Simulation summary

Formula  Symmetry  Theory  Rigidity modulus [GPa]  Young's modulus of elasticity [GPa]
CuNbO3  C2/m  r2SCAN+rVV10  26  68
La3PtSn  Pnma  r2SCAN  23  59
LTT NiLa2O4  -  r2SCAN  47  128
TcMoHf  #63  r2SCAN  111  284
CNSOF5  #62  r2SCAN+rVV10  5  13
Sn2Ir2Ba  #129  r2SCAN+rVV10  38  101
Tl3Dy  #221  r2SCAN  19  52
C14 Al2Hf  #194  r2SCAN  101  240